aqueous-phase [Au(NH3)2(OH)(H2O)]2+, SP-4 geometry, singlet spin state | ωB97M-V/SMD//B3LYP-D4 with no outer waters | intrinsic atomic orbital (IAO) charge of the Au atom 1.44 e | average ammine ligand charge (IAO) 0.38 e | IAO fragment charge of the hydroxido ligand -0.43 e | total IAO partial charge of the H₂O ligand 0.23 e | IAO charge on the most positive H 0.466 e
[Au(NO3)(H2O)](aq), linear, singlet, ligand bound by 1 O; ligand, in any protonation state: nitrate | ωB97M-V/SMD//B3LYP-D4 with no outer waters | intrinsic atomic orbital (IAO) charge of the Au atom 0.59 e | NO3 ligand charge (IAO) -0.77 e | total IAO partial charge of the H₂O ligand 0.19 e | IAO charge on the most positive H 0.455 e
[Au(C3H4N2)(H2O)3]³⁺ dissolved in water, square planar, singlet, ligand bound by 1 ring N, protonated at ring N; ligand, in any protonation state: pyrazole | ωB97M-V/SMD//B3LYP-D4 with no outer waters | intrinsic atomic orbital (IAO) charge of the Au atom 1.57 e | intrinsic atomic orbital charge on the pyrazole ligand 0.48 e | average IAO charge per water ligand 0.32 e | IAO charge on the most positive H 0.484 e
[AuCl3(OH)]- (solvent: water), SP-4 geometry, singlet spin state | ωB97M-V/SMD//B3LYP-D4 with no outer waters | intrinsic atomic orbital (IAO) charge of the Au atom 1.19 e | average net charge per Cl ligand from IAO population analysis -0.55 e | IAO fragment charge of the hydroxido ligand -0.55 e | IAO charge on the most positive H 0.386 e
aqueous-phase [Au(C2H4O2)(OH)(H2O)2]2+, square planar, singlet, ligand bound by 1 carboxyl O, protonated at carboxyl O; ligand, in any protonation state: acetate | ωB97M-V/SMD//B3LYP-D4 with no outer waters | intrinsic atomic orbital (IAO) charge of the Au atom 1.55 e | intrinsic atomic orbital charge on the acetate ligand 0.25 e | average IAO charge per water ligand 0.27 e | IAO fragment charge of the hydroxido ligand -0.34 e | IAO charge on the most positive H 0.475 e
[Au(NH3)4]³⁺ dissolved in water, SP-4 geometry, singlet spin state | ωB97M-V/SMD//B3LYP-D4 with no outer waters | intrinsic atomic orbital (IAO) charge of the Au atom 1.40 e | average ammine ligand charge (IAO) 0.40 e | IAO charge on the most positive H 0.383 e
aqueous [Au(OH)(H2O)], linear, singlet | ωB97M-V/SMD//B3LYP-D4 with no outer waters | intrinsic atomic orbital (IAO) charge of the Au atom 0.50 e | total IAO partial charge of the H₂O ligand 0.17 e | IAO fragment charge of the hydroxido ligand -0.67 e | IAO charge on the most positive H 0.450 e
aqueous-phase [Au(C5H7O2)(H2O)3]2+, square planar, singlet, ligand bound by 1 C; ligand, in any protonation state: acetylacetonate | ωB97M-V/SMD//B3LYP-D4 with no outer waters (remark: a structure keeps a stray imaginary mode) | intrinsic atomic orbital (IAO) charge of the Au atom 1.36 e | intrinsic atomic orbital charge on the acetylacetonate ligand 0.06 e | average IAO charge per water ligand 0.19 e | IAO charge on the most positive H 0.466 e